Calculated properties

At the r2SCAN meta-GGA level, the (101̄0) facet of Li₂Se₂ (lithium selenide) [No. 194] shows a surface energy σ of 0.26 J m-2.
At the r2SCAN meta-GGA level, the (331) facet of ScMg₂Zn intermetallic [No. 216] shows a surface energy σ of 1.15 J m-2.
At the r2SCAN+rVV10 level, a CdCu₂SiTe₂S₂(010) slab [No. 42] shows a surface energy σ of 0.65 J m-2.
At the r2SCAN meta-GGA level, the (301) facet of Nb₂FeB₂ (niobium iron boride) [No. 127] shows a surface energy σ of 3.30 J m-2.
According to r2SCAN meta-GGA, a Ta₄SiB(332) slab [No. 124] has a surface energy σ of 3.16 J m-2.
At the r2SCAN meta-GGA level, the (332) facet of Y₄Ge₃ (yttrium germanide) [No. 220] shows a surface energy σ of 1.37 J m-2.
According to r2SCAN+rVV10, a Ga₃O₃N(011̄2) slab [No. 166] (remark: may be polar) has a surface energy σ of 2.03 J m-2.
According to r2SCAN meta-GGA, the (120) facet of Sr₂Ni₅Zn₅ intermetallic [No. 47] (without spin polarization) has a surface energy σ of 1.21 J m-2.